Calculated properties

Compound & Symmetry & System & Functional & Remark & Result & experiment \\
\hline
Al2AsSb & R3m & -1.5% biaxial strain in the (0001) plane & PBE+D3(BJ) & - & volume 25.4 Å3/atom & - \\
WVO$_4$ & Pmn2$_1$, no. 31 & - & DFT (PBE) & - & net magnetization 0.29 μ_B/atom & - \\
Pb & Fm-3m & - & PBEsol+SOC & - & bulk modulus 46 GPa & bulk modulus = 42 GPa (298 K) \\
CoTiF$_6$ & Fm$\bar{3}$m, no. 225 & -3% biaxial strain in the (001) plane & r2SCAN meta-GGA & not the ground state; doubtful: the cells may be in different spin or electronic states, so their differences needn't come from the stated change & energy relative to the unstrained structure -22.71 meV per atom & - \\
HfTaSe$_4$ & C2/m, no. 12 & - & PBE+D3(BJ) & - & computed electronic band gap 0.00 eV & - \\
Hg$_2$PCl & R3m, no. 160 & - & DFT (PBE) & doubtful & ΔE$_f$ -0.18 eV per atom & - \\
NiCu & Pmmn, no. 59 & - & DFT (PBEsol) & - & longest Ni–neighbour distance in the first coordination sphere 2.524 Å & - \\
spinel CoNi$_2$S$_4$ & - & at 8 GPa & DFT (PBE) & - & density of states N(E) averaged over approximately E$_F$ ± 0.4 eV 0.454 states/eV per atom & - \\
SnSi$_3$C$_2$Ge$_2$ & P3m1, no. 156 & - & r2SCAN meta-GGA & doubtful: it includes the strain energy of another functional's geometry & ΔE$_f$ 0.22 eV per atom & - \\
monoclinic H2 K1 Li1 Te2 & #6 & -0.8% uniaxial strain along [001] & optB88-vdW & - & computed electronic band gap 2.18 eV & - \\
V$_6$GeSi & Pm$\bar{3}$, no. 200 & +2.4% uniaxial strain along [001] & AM05 & - & density of states N(E) averaged over approximately E$_F$ ± 0.2 eV 1.335 states/eV per atom; energy relative to the unstrained structure 3.707 meV per atom; uniaxial tensile stress (negative in compression) 4.533 GPa & - \\
InTaO$_4$ & Cmmm, no. 65 & on the lattice of InVO4 & PBEsol0 & - & computed electronic band gap 5.01 eV & - \\